{"compound": "CO2", "space_group": "Pa-3", "system": "-1.5% uniaxial strain along [110]", "method": "r2SCAN+rVV10", "computed direct gap Eg,dir [eV]": 7.341}